Calculated properties

With WC, we obtain for a 2D sheet of zirconium triselenide an ionization energy of 5.20 eV.
Calculations on the Ge2STe(010) surface (Cm) (13.9 Å film) with PBEsol (remark: doubtful: the k-points may have missed a band edge, or a crossing of bands) yield an ionization energy of 4.77 eV.
Calculations on the AlGaMgO4(11-20) surface (R3m) (6.3 Å film) with MS2 yield an ionization energy of 6.29 eV.
Calculations on the (110) surface plane of galena (lead sulphide) (4.2 Å film) with HSE06@PBE yield an ionization energy of 5.32 eV. In the lab, PbS (Fm-3m) shows an ionisation energy of 5 eV (photoemission threshold).